Computed values

Task: estimate the PBEsol result for D019 Ti3Al (biaxial ε∥ = -0.75%, (0001) plane).
Answer: energy relative to the unstrained cell 1.601 meV/atom and mean in-plane stress, positive in tension -1.851 GPa

Q: What does SevenNet-0 (machine-learned potential) give for orthorhombic AgCu2Sn [No. 38] (biaxial ε∥ = +1%, (100) plane)?
A: The energy relative to the unstrained cell is 0.612 meV/atom and the mean in-plane stress, positive in tension is 0.591 GPa.

Task: estimate the SevenNet-l3i5+D3(BJ) (machine-learned potential) result for rhombohedral MgI2 [No. 166] (ε_biax = -2.4% in the (0001) plane, all other strains zero).
Answer: energy relative to the unstrained cell 7.804 meV/atom and mean in-plane stress, positive in tension -1.627 GPa

Task: estimate the LAK result for a sheet of MoTe2 (+1% biaxial strain in its plane).
Answer: energy relative to the unstrained cell 2.128 meV/atom and mean in-plane stress, positive in tension 0.968 N/m

Q: What does PET-MAD-S 1.6 (machine-learned potential) give for tetragonal Hf3ZrO8 [No. 111] (biaxial ε∥ = +1%, (001) plane)?
A: The energy relative to the unstrained cell is 4.014 meV/atom and the mean in-plane stress, positive in tension is 5.739 GPa.

Q: What does PET-OMAD-S (machine-learned potential) give for a sheet of PtZrSSe3 (-1.5% biaxial strain in its plane)?
A: The energy relative to the unstrained cell is 3.963 meV/atom and the mean in-plane stress, positive in tension is -1.190 N/m.

Q: What does PET-OMat-S (machine-learned potential) give for tetragonal TaNbRu2 [No. 123] (biaxial ε∥ = -0.8%, (001) plane)?
A: The energy relative to the unstrained cell is 1.977 meV/atom and the mean in-plane stress, positive in tension is -2.457 GPa.

Q: What does PET-OMat-S+D3(BJ) (machine-learned potential) give for rhombohedral CdCl2 [No. 166] (-0.75% [1-100] uniaxial strain)?
A: The energy relative to the unstrained cell is 0.193 meV/atom and the uniaxial stress, positive in tension is -0.326 GPa.

Q: What does PET-MAD-S 1.6 (machine-learned potential) give for monoclinic WMoPt2 [No. 6] (+1.5% [001] uniaxial strain)?
A: The energy relative to the unstrained cell is 2.991 meV/atom and the uniaxial stress, positive in tension is 4.271 GPa.

Task: estimate the MACE-MPA-0 (machine-learned potential) result for MnZnAl4Te8 [C2] (-0.5% biaxial strain in the (001) plane).
Answer: energy relative to the unstrained cell 0.278 meV/atom and mean in-plane stress, positive in tension -0.280 GPa

Task: estimate the rigid-ion Morse (force field) result for monoclinic MgZn4O5 [No. 12] ([001] axis strained by +2.25%, remaining dimensions unchanged).
Answer: energy relative to the unstrained cell 4.854 meV/atom and uniaxial stress, positive in tension 7.480 GPa

Task: estimate the PET-MAD-S 1.6+D3(BJ) (machine-learned potential) result for rhombohedral NaLiTaNbO6 [No. 146] (biaxial ε∥ = +3.6%, (0001) plane).
Answer: energy relative to the unstrained cell 19.48 meV/atom and mean in-plane stress, positive in tension 7.196 GPa

Q: What does r2SCAN give for GeSiO4 [Cmmm] (+3.38% shear strain between [001] and [100])?
A: The energy relative to the unstrained cell is 7.042 meV/atom and the shear stress is 7.833 GPa.

Task: estimate the PBE result for monoclinic Ni4GeSi3 [No. 6] (ε_biax = +2.4% in the (010) plane, all other strains zero) (remark: doubtful).
Answer: energy relative to the unstrained cell 13.41 meV/atom

Task: estimate the PBEsol result for Pb7S4Se3 [R-3m] (-1% uniaxial strain along [11-20]).
Answer: energy relative to the unstrained cell 0.523 meV/atom and uniaxial stress, positive in tension -0.608 GPa

Q: What does PBE give for trigonal GaBP2 [No. 156] (-2% [0001] uniaxial strain)?
A: The energy relative to the unstrained cell is 5.893 meV/atom and the uniaxial stress, positive in tension is -5.894 GPa.